Calculated properties

bare monoclinic HfO2(-111), C atom (bonded to 3 H and N; one of 5 alike) of intact adsorbed HfCp(NMe2)3, coverage 0.76 per nm² | PBEsol ΔSCF on r2SCAN+rVV10 geometries (remark: not checked against measurements) | C 1s core-level shift (CLS) from the C site with 3 H and one N as bonded neighbors in gas-phase Hf(C5H5)(NMe2)3 -0.53 eV
the fourth transition state in the aqueous cleavage of the Si-N bond of Si(NH2)2F-NHSiH3 (a cluster model of silicon nitride) by NH2O⁻, 3 further explicit waters, etchant at 1 mol/L, associative path; at this point: H transfer | B3LYP-D4/C-PCM | Si–N distance to the leaving group 1.935 angstrom | abs(ν$_{imag}$) 1030 cm^-1
a-InGaZnO (In:Ga:Zn = 2:2:1) with one O atom replaced by N, at an O site originally bonded to Ga at 1.83 Å, Zn at 1.99 Å, In at 2.18 Å | DD-PBE0 (remark: a learned potential made the glass; not checked against measurements, and a related check on crystals missed; a single hole may be bound too weakly; one site in one model) | effective correlation energy U_eff 0.15 eV
peroxide defect formed by hole self-trapping (charge state +2) in amorphous In-Ga-Zn-O (In:Ga:Zn = 3:1:1), on atoms within a few Å of an O site at the top of the valence band, originally bonded to Ga at 1.83 Å, Zn at 2.03 Å, In at 2.10 Å | DFT-HSE06 (remark: a learned potential made the glass; not checked against measurements, and a related check on crystals missed; one site in one model) | trap depth E$_c$ − E$_t$ (+2/0) 1.52 eV | trap level E$_t$ − E$_v$ (+2/0) 0.70 eV
amorphous InGaZnO4 (cooled at 3 K/ps), Zn atom (bonded to 4 O at 1.91 to 2.03 Å), defect-free, quenched sample 7 | DFT-r2SCAN (remark: such values missed their lab check; a learned potential made the glass) | ⁶⁷Zn C_Q 16.9 MHz | η$_Q$ 0.51
pristine, atomically flat bcc W(110), primitive surface cell | r2SCAN + Boltzmann transport (remark: this method missed its lab check) | drift-momentum loss fraction 1 − p on electron scattering (specular = 0) 0.043 | direction-averaged (ρ − ρ$_{bulk}$)·d per surface of a thick film 0.62 μΩ cm nm | surface-scattering contribution to the resistivity–thickness product per surface, thick-film limit, current along [001] 0.51 μΩ cm nm | surface-scattering contribution to the resistivity–thickness product per surface, thick-film limit, current along [1$\bar{1}$0] 0.73 μΩ cm nm | drift-momentum loss fraction 1 − p on electron scattering, as calculated before relaxation (specular = 0) 0.047 | thickness-normalised excess resistivity Δρ·d for one surface of a thick film, 100% diffuse scattering 14.54 μΩ cm nm
an isolated pair of neutral Ne and Sb atoms, lowest electronic state found, head-on collision, by centre-of-mass energy | scalar-relativistic CCSD(T) (remark: not checked against measurements) | internuclear separation at closest approach for E = 1000 eV 0.500 angstrom | internuclear separation at closest approach for E = 3000 eV 0.331 angstrom
non-crystalline SiO$_2$ carrying 4.1 OH per nm² of surface, Mo atom (in C8H18MoN2; bonded to 2 N, and to 2 O of the surface) of the adsorbed product of the step O-H* + O-Mo(NtBu)2(NMe2)* → (O)2Mo(NtBu)2* + HNMe2 (earlier: Mo(NtBu)2(NMe2)2 binds at O-H and loses NMe2 as HNMe2), coverage 0.69 per nm² | r2SCAN ΔSCF on r2SCAN+rVV10 geometries (remark: its lab check passed, but had no case like this; one small patch, and a learned potential made the glass; the surface is metastable, as it has a lower form; its calibration, in a metal, may not carry over; the product may have lower forms; less sure for a transition metal in a compound) | Mo 3d5/2 core ionization energy (relative to the vacuum level of the surface with no adsorbate, calibrated using one experimental peak) 236.82 eV
normal spinel MgAl$_2$O$_4$, point defect $\mathrm{As_{i}}$ | DFT-r2SCAN | shortest As–O separation, defect charge +5 1.81 angstrom | shortest As–O separation, defect charge +3 1.84 angstrom | shortest As–O separation, defect charge +2 1.78 angstrom | shortest As–O separation, defect charge +1 1.81 angstrom | shortest As–O separation, defect charge 0 1.77 angstrom | shortest As–O separation, defect charge -1 1.82 angstrom
NiAl [Pm-3m], V on Ni's site at the antiphase boundary on (112), with a shift of 1/2[11-1] | RPBE on r2SCAN geometries (remark: not checked against measurements) | segregation energy at the site closest to the fault plane (negative = bound) -0.530 eV
cyclo[CH2CH2CH2CH2CHCH] adsorbed on Si-terminated C49-TiSi2(021) (axes a < c < b) | detailed balance with unit sticking on rev-vdW-DF2 (remark: this method missed its lab check on binding energies) | log10(k$_d$/s⁻¹) for desorption at 200 °C 5.9 | log10(k$_d$/s⁻¹) for desorption at 300 °C 8.0 | log10(k$_d$/s⁻¹) for desorption at 400 °C 9.4
wurtzite GaN [P63mc], Co on Ga's site, charge 0, spin 2, about Cs symmetry, nucleus: Ga with 4 N at 1.94 to 1.96 Å, 3.18 Å from the atom with the most spin, mean of 2 alike | DD-PBE0 on HSE06 geometries | ⁶⁹Ga nuclear quadrupole coupling eQV_zz/h 3.13 MHz | ∫(ρ↑ − ρ↓) dV over the atom's Voronoi cell 0.007 electrons